compound; symmetry; case; theory; result
Cs4AuCuAs2; C2/m; -0.75% uniaxial strain along [100]; DFT (PBEsol); "strain energy 0.113 meV per atom; uniaxial stress (tension positive) -0.140 GPa"
As2CaCu2La; No. 164; -; optB88-vdW; volume 21 Å³/atom
Tl2BaCd2O4; C2/m; -; HSE06 hybrid DFT; computed energy band gap 1.8 eV
BaNiSbSn; No. 63; -; HSE06 hybrid DFT; computed energy band gap 0.0 eV